Computed values

LDA run on BiNiSc2 in #38 finished: formation energy = -0.51 eV per atom
HSE06 run on CoHf5 in #123 finished: formation energy = 0.05 eV per atom
r2SCAN run on Rh5Sn3 in Cmmm finished: formation energy = -0.40 eV per atom
PET-MAD-S 1.6 (machine-learned potential) run on VTa3Hf2C4 in #5 finished: formation energy = -0.80 eV per atom
LDA run on Al2Hg2MgBa in #164 finished: formation energy = -0.37 eV per atom
RPA@r2SCAN run on WSnS2Se2 in P-6m2 finished: formation energy = -0.35 eV per atom
MS-B86bl run on ZrBe2 in #191 finished: formation energy = -0.20 eV per atom
LDA run on SrLiAs in #194 finished: formation energy = -1.09 eV per atom